1. Y₂Al₃S₆ in C2, #5: DFT (r2SCAN) (remark: doubtful: the cell and its end members may not have kept one structure) Al₅S₆–Y₅S₆ mixing energy (C2/m endmembers as reference) 83.97 meV/atom